First-principles data

formula, case, theory, remark, result
"NH2/H-terminated Si(100)-(2×1) (one of each per dimer, all NH2 on the same side of the dimer row)", "band of the Si-H stretch of SiH bonded to three Si (3 modes per cell) at the reacting site after the step N-H* + HfCl4 → N-HfCl3* + HCl, slab model with a cell area of 1.2 nm²", r2SCAN+rVV10, the product may have lower forms, average length of the stretching bonds 1.490 Å; bond-projected interatomic force constant in Cartesian coordinates 16.2 eV/Å²
amorphous SiO2 with 4.1 OH per nm², "band of the symmetric N-C stretch of CH3 bonded to N (mixed with the rock of CH3 bonded to N; 2 modes per cell) at the reacting site before the step O-H* + O-Hf(C5H5)(NMe2)2* → (O)2Hf(C5H5)(NMe2)* + HNMe2 (earlier: HfCp(NMe2)3 binds at O-H and loses NMe2 as HNMe2), 1.5 nm² cell", PBEsol, "one small patch, and a learned potential made the glass", average length of the stretching bonds 1.456 Å